Computed values

Within DFT-HSE06, Hf on Al's site next to Li on Al's site in wurtzite AlN in P63mc (charge 0, spin 1/2, about C1 symmetry, nucleus: N with 3 Al at 1.89 to 1.91 Å and 1 Li at 2.26 Å, with the most spin) is found to have an isotropic ¹⁴N hyperfine coupling a of 21.4 MHz, an axial ¹⁴N hyperfine coupling b (A∥ = a + 2b) of 36.1 MHz, a quadrupole coupling eQVzz/h of ¹⁴N of 5.69 MHz, a field-gradient asymmetry η of 0.01, a net spin on the atom (in its Voronoi cell) of 0.777 electrons and a net s spin on the atom (in its PAW sphere) of 0.018 electrons. Within r2SCAN + one-dimensional multiphonon theory with HSE06 coupling, Cr on B's site in BN in F-43m (net spin 2 μB at charge +1 and 3 μB at charge 0) (remark: other routes probably dominate; such values missed their lab check badly, and real capture can be far faster) is found to have a direct multiphonon capture cross-section at 300 K (hole capture at charge 0) of 6.3e-23 cm².